First-principles data

KGeO6I (P312)
functional: SevenNet-0 (machine-learned potential)
shear modulus (Hill average): 26.56 GPa
Young's modulus (Hill average): 68.79 GPa
elastic constant C11: 158.5 GPa
elastic constant C12: 71.90 GPa
elastic constant C13: 19.83 GPa
elastic constant C33: 55.30 GPa

ordered ZnS$_{0.4}$Se$_{0.2}$Te$_{0.4}$ (No. 8)
functional: SevenNet-0 (machine-learned potential)
shear modulus (Hill average): 17.30 GPa
Young's modulus (Hill average): 46.91 GPa
Poisson's ratio (Hill average): 0.356
longitudinal speed of sound in a polycrystal: 3.956 km/s
transverse speed of sound in a polycrystal: 1.873 km/s
elastic Debye temperature: 216.2 K